| crystal | symmetry | system | theory | remark | enthalpy of formation [eV atom⁻¹] | experiment |
|---|---|---|---|---|---|---|
| CdKN₃O₆ | R3, No. 146 | - | r²SCAN | - | -0.71 | - |
| ScSbSTe2 | Imm2 | - | r²SCAN | - | -0.75 | - |
| InGa3AsBi3 | Amm2 | - | r²SCAN | - | -0.10 | - |
| SSeSn₂ | - | two-dimensional structure | WC | doubtful: it includes the strain energy of another functional's geometry | -0.38 | - |
| InPd₃Y₂ | P4/mmm, No. 123 | - | r2SCAN+SOC | - | -0.80 | - |
| Se₃Sn | P4/nmm, No. 129 | - | GGA-PBEsol | - | -0.14 | - |
| ZrN | P-62m | - | HSE06 | doubtful: it includes the strain energy of another functional's geometry | -1.57 | ZrN (Fm-3m): formation enthalpy -87 kcal/mol (298 K) |
| BrH₂I₃Y₂ | P3̄m1, No. 164 | P3̄m1 ordering, 20% unlike pairs | rev-vdW-DF2 | - | -1.55 | - |